Simulation summary

At the rev-vdW-DF2 level, SiH3Cl adsorbed on the Si-terminated NbSi2(10-12) surface pre-covered by 16.9 Nb nm⁻² (in-plane cell area 1.53 nm²) (remark: an adsorbed state may be short-lived; it may split as it lands; the layer has a lower arrangement that the search missed; the layer is metastable) shows a d_min(Si–Nb), adsorbate Si to surface Nb of 2.54 Å, a d_min(H–Nb), adsorbate H to surface Nb of 1.91 Å, a longest silicon-hydrogen bond length in the adsorbate of 1.71 Å and a d_Si–Cl of the adsorbed species of 2.09 Å.